DFT results

compound & symmetry & system & theory & mean atomic volume [Å^3/atom] \\
\hline
Pt2Si2TiZr & P-4m2 & -1.5% biaxial strain parallel to (001) & r²SCAN & 17.7 \\
Al4Pt2Rh & R-3m & - & HSE06 & 15.0 \\